We ran r²SCAN+rVV10 on hexagonal Hf (0001) on a tetragonal BaSrTi2O6 (100) [perovskite (110)] substrate (remark: this method failed a lab check: work of separation) and found that its work of separation per unit area is 2.75 J/m².

We ran r²SCAN+rVV10 on Cr(110) on MoO2(100) (tugarinovite structure) and found that its interface separation energy is 2.77 J/m², its work of adhesion (capped at twice the metal surface energy) is 2.77 J/m², its wetting angle θ is 97 deg and its interlayer distance at the interface is 1.57 Å.

When La5Si3 in contact with CdSe (000-1) is calculated with r²SCAN with HSE06 band edges (remark: this method failed its lab check), the electron injection barrier is -0.72 eV and the hole injection barrier is 2.14 eV.

We ran r²SCAN+rVV10 on cubic Cu (111) on a tetragonal CdAs2 (100) substrate (remark: this method failed a lab check: work of separation) and found that its work of separation per unit area is 1.47 J/m².

We ran r²SCAN with HSE06 band edges on BeSi in contact with a-ZrO2 (remark: a learned potential made the glass; doubtful) and found that its hole injection barrier is 4.236 eV.

We ran r²SCAN+rVV10 with HSE06 band edges on monoclinic YTaO4 (001) deposited on orthorhombic CaTiO3 (010) and found that its band offset VBM(YTaO4) − VBM(CaTiO3) is -0.10 eV and its band offset CBM(YTaO4) − CBM(CaTiO3) is 1.61 eV.

When Ni on ZrO2 is measured, the work of adhesion is 0.9 J/m² (liquid metal). We ran r²SCAN+rVV10 on a Ni (001) coating on polar orthorhombic hafnia-structured ZrO2 (210) (remark: this method failed a lab check: a work of adhesion's change between two substrates) and found that its interface separation energy is 1.73 J/m², its work of adhesion (capped at twice the metal surface energy) is 1.73 J/m² and its wetting angle θ is 114 deg.

We ran r²SCAN+rVV10 on tetragonal NbP (103) on an orthorhombic Sb2S3 (101) substrate and found that its shortest interfacial contact distance is 2.48 Å and its interface dipole Δ is -0.02 eV.